We ran ωB97M-V//ωB97X-D3(BJ) on gaseous TaEtCl (name: chloro(ethyl)tantalum) (remark: a ground state's spin is unsure) and found that its Ta 6s contribution to the hole orbital after ionisation without geometry relaxation is 49 %, its Ta 5d contribution to the hole orbital after ionisation without geometry relaxation is 45 % and its hole-orbital RMS radius (vertical ionisation) is 1.7 Å. We ran ωB97M-V//ωB97X-D3(BJ) on gaseous Ta(NtBu)Br (name: bromo(tert-butylimido)tantalum) (remark: a ground state's spin is unsure; spin-contaminated) and found that its Ta 6s contribution to the hole orbital after ionisation without geometry relaxation is 45 %, its Ta 5d contribution to the hole orbital after ionisation without geometry relaxation is 44 %, its share of the vertical-ionization hole orbital not accounted for by the isolated atoms' occupied shells is 5 % and its hole-orbital RMS radius (vertical ionisation) is 1.7 Å.